First-principles data

With PBE, we obtain for Ga2Pt3Pd3 (Fmmm) (remark: doubtful: the cell and its end members may not have kept one structure) a mixing enthalpy with respect to Pm-3m Pt3Ga and Pm-3m Pd3Ga of -2.728 meV per atom.